Calculated properties

SCAN+rVV10 predicts that the point defect V_Te^× (site 2 of 7) in HfZr3SeTe7 (Pm, no. 6) (24-atom cell, from the pure elements) (remark: doubtful: it includes the strain energy of another functional's geometry) has an E_form of 3.12 eV.
DFT-PBEsol predicts that a neutral Li interstitial in MgCdHg2Se4 (P3m1) (32-atom cell, from the pure elements) has an E_form of -0.79 eV.
DFT (r2SCAN) gives a neutral S vacancy in LiCNS (Pnma) (32-atom cell, from the pure elements) an E_form of 1.33 eV.
hybrid DFT (HSE06) gives the point defect V_S^× (site 2 of 4) in ordered In1.5Ga1.5S4 (Imm2, no. 44) (28-atom cell, from the pure elements) (remark: doubtful: it includes the strain energy of another functional's geometry) an E_form of 1.20 eV.
DFT (r2SCAN) gives the point defect V_Hf^× (site 4 of 4) in Hf4CN3 (C2/m, no. 12) (48-atom cell, from the pure elements) an E_form of 5.01 eV.
DFT-PBEsol gives a neutral Sb-on-Ru antisite in NdRu4Sb12 (Im-3) (34-atom cell, from the pure elements) an E_form of 2.78 eV.
hybrid DFT (HSE06) gives the point defect Sb_Pd^× (site 2 of 3) in Pd5Cu2Sb (Fmmm, no. 69) (32-atom cell, from the pure elements) (remark: doubtful: it includes the strain energy of another functional's geometry) an E_form of 0.31 eV.
hybrid DFT (HSE06) predicts that the point defect V_Al^× (site 2 of 3) in In2Al5Sb7 (Imm2, no. 44) (28-atom cell, from the pure elements) (remark: doubtful: it includes the strain energy of another functional's geometry) has an E_form of 3.34 eV.
DFT (LDA) predicts that the point defect Rh_Pd^× in RuRh6Pd (P4/mmm, no. 123) (32-atom cell, from the pure elements) (remark: doubtful: it includes the strain energy of another functional's geometry) has an E_form of -0.09 eV.
hybrid DFT (HSE06) predicts that the point defect Y_i^× in Y4InS2 (P21/m, no. 11) (28-atom cell, from the pure elements) (remark: doubtful: it includes the strain energy of another functional's geometry) has an E_form of 3.79 eV.
DFT-PBEsol gives the point defect In_Ba^× (18-fold site) in Ba3In5 (P63/mmc, no. 194) (32-atom cell, Ba-rich) an E_form of 2.49 eV.
DFT (LDA) gives the point defect V_O^× (site 4 of 4) in O2I (P21/c, no. 14) (24-atom cell, O-rich) (remark: doubtful: it includes the strain energy of another functional's geometry) an E_form of 0.66 eV.
PET-OMAD-S (machine-learned potential) gives a neutral Y vacancy in MgY2Pd3Al4 (P-4m2) (40-atom cell, from the pure elements) an E_form of 3.65 eV.
DFT-PBEsol predicts that a neutral C interstitial in Pt6ZnSb (P4/mmm) (32-atom cell, from the pure elements) has an E_form of 2.54 eV.
MACE-MPA-0 (machine-learned potential) predicts that a neutral Al interstitial in Pt2NiAl3 (R3m) (24-atom cell, from the pure elements) has an E_form of -2.64 eV.
DFT-PBEsol gives the point defect V_Zn^× (site 2 of 7) in ordered Hg0.125Zn0.875S (P3m1, no. 156) (48-atom cell, from the pure elements) an E_form of 3.64 eV.
DFT-PBEsol gives the point defect Au_Ag^× (site 1 of 3) in Au4Ag3Bi (Pmma, no. 51) (32-atom cell, from the pure elements) an E_form of 0.09 eV.
DFT-PBEsol predicts that the point defect V_In^× (site 3 of 3) in Au7In6Sb2 (P-3m1, no. 164) (45-atom cell, from the pure elements) has an E_form of 1.09 eV.
DFT (r2SCAN) gives a neutral H interstitial in HfGe5N8 (R-3m) (28-atom cell, from the pure elements) an E_form of 1.50 eV.
DFT-PBEsol predicts that the point defect Rh_Al^× (site 4 of 4) in Rh2Ni5Al7 (P2/m, no. 10) (28-atom cell, from the pure elements) has an E_form of 2.10 eV.
DFT (LDA) predicts that the point defect Fe_Ir^× in MgFeIr2 (P4/mmm, no. 123) (32-atom cell, from the pure elements) (remark: doubtful: it includes the strain energy of another functional's geometry) has an E_form of 0.77 eV.
SevenNet-0 (machine-learned potential) predicts that the point defect Si_i^× in SnGe10Si (Cm, no. 8) (36-atom cell, from the pure elements) has an E_form of 1.56 eV.
r2SCAN+rVV10 gives the point defect V_Pd^× (next to 3 Au, 2 Fe and 7 Pd) in FePd3Au (C2/c, no. 15) (30-atom cell, from the pure elements) (remark: doubtful: it includes the strain energy of another functional's geometry) an E_form of 1.56 eV.
OFR2 gives a neutral Sn vacancy in Ti6PdSn (Pm-3) (32-atom cell, from the pure elements) (remark: doubtful: it includes the strain energy of another functional's geometry) an E_form of 4.07 eV.